[PBEsol + Landauer transport] (31-42) twin–matrix interface in MoP (structure type WC) (remark: the same calculation in r2SCAN missed its lab check on pure metals' clean boundaries): Sharvin-corrected specific resistance = 2.02 fΩ m², average electron reflection coefficient = 57.2 %, area-normalized Landauer conductance = 0.2831 ×10¹⁵ S/m²
[DD-r²SCAN] diamond cubic Si, nitrogen-carbon pair (N_Si–C_i), ground-state structure at each charge state q: defect relaxation volume in charge state +1 at EF = E_VBM = -18.2 Å^3, Ω_rel for q = +1 with EF at the conduction-band minimum = -20.9 Å^3, (dE_f/dε_∥)_min over orientations, (001) biaxial strain, tension positive, q = +1, EF = E_VBM = 48 meV/%, maximum dE_f/dε over defect orientations for biaxial tensile strain in the (001) plane, q = +1, EF at the VBM = 330 meV/%, strain derivative of the defect formation energy for uniaxial stress along [110] (tensile strain positive), charge state +1, EF at the VBM, minimum over defect orientations = 10 meV/%, maximum strain derivative of the defect formation energy over orientations, uniaxial tension along [110], charge state +1, Fermi level at the VBM = 223 meV/%